Calculations on W_C in 4H-SiC (4H polytype, hexagonal (h) C site, neutral, W relaxed off the site, like an interstitial beside a vacancy, 1e20 defects/cm³) with HSE06 (partly with r2SCAN force constants) + T-matrix and Boltzmann transport (remark: the same calculation in r2SCAN missed its lab check; from a small supercell, whose images affect the defect strongly) yield a phonon thermal conductivity normal to the c-axis at 300 K of 107 W/(m·K) and a lattice thermal conductivity along the c axis at 300 K of 99.9 W/(m·K).